Calculated properties

* Na2YBiTe4 (P2/m), -1% (100) biaxial strain: r2SCAN lattice constant a 7.789 Å, lattice constant b 4.410 Å, lattice constant c 7.870 Å, density 5.531 g/cm³, mean distance to the nearest neighbour 3.139 Å, shortest distance from Na to its first shell of neighbours 3.219 Å
* Ag5Sn (R32), (10-10)-plane biaxial strain: +3.6%, cell clamped out of plane: r2SCAN+D3(BJ)-ATM density of states within about 0.2 eV of the Fermi level 0.272 states/eV per atom, energy relative to the unstrained cell 28.14 meV/atom, mean in-plane stress, positive in tension 6.274 GPa
* HfPd2Si2 (I4/mmm): PBEsol volume 15.4 Å³ per atom
* Hg3SSe2 (P3m1): LDA calculated band gap 0.00 eV
* ScIn2N3 (P-3m1), -1.5% (0001) biaxial strain: GW (G0W0 from HSE06) calculated band gap 2.34 eV
* Mg2Zn2S3Se (P3m1): HSE06 (remark: without LO-TO splitting) highest zone-center phonon 387 cm⁻¹
* PbO (Pnma), at 1 GPa: r2SCAN+rVV10 (remark: doubtful) longest distance from O to its first shell of neighbours 2.372 Å
* TiAgZnIn (Cmm2): SOGGA calculated band gap 0.00 eV
* Mg2Y3Sn (P-3m1): r2SCAN-L volume 26.3 Å³ per atom
* CaBiS2Cl (C2/m): r2SCAN formation energy -1.53 eV per atom
* K5H3F2 (C2/m): PET-MAD-S 1.6 (machine-learned potential) volume 20.6 Å³ per atom
* Be2Ge2PAs3 (C2): r2SCAN volume 19.2 Å³ per atom
* Al4Pb (I4/m): PBEsol+D3(BJ) formation energy 0.24 eV per atom
* Mg3Zn2O5 (C2/m), (010)-plane biaxial strain: +1.5%, cell clamped out of plane: HSE06 calculated smallest direct gap 4.530 eV, energy relative to the unstrained cell 5.518 meV/atom, mean in-plane stress, positive in tension 6.020 GPa
* Sr2PdH4 (I4/mmm): PBEsol volume 14.3 Å³ per atom
* WHf3S8 (P-6m2): r2SCAN+D3(BJ) density 6.421 g/cm³, mean distance to the nearest neighbour 2.516 Å, lattice constant a 3.430 Å, lattice constant c 24.77 Å, mean distance from the Hf site to its 6 nearest neighbours 2.531 Å
* ZrTa2Rh9 (P-3m1): optB88-vdW density of states within about 0.4 eV of the Fermi level 0.703 states/eV per atom
* Nb4ZnGaC2 (P-6m2): PBEsol bulk modulus 180 GPa
* GeSiO4 (Cmmm), [001], [100] shear strain component = +4.5%: vdW-DF-cx calculated smallest direct gap 2.446 eV
* Sc6Sb2PS3 (C2/m): r2SCAN mean distance from Sb to its 6 nearest neighbours 2.850 Å
* MgZrN2 (R-3m), -2% biaxial strain in the (0001) plane: HSE06 calculated band gap 1.83 eV
* CaNi2InZn2 (P-3m1): r2SCAN lowest optical phonon at the zone centre (negative if imaginary) 95.81 cm⁻¹
* AlSiP (R3m): PET-MAD-S 1.6 (machine-learned potential) volume 20.6 Å³ per atom
* Sr2ZnO3 (Immm): GW (G0W0 from r2SCAN) calculated band gap 3.88 eV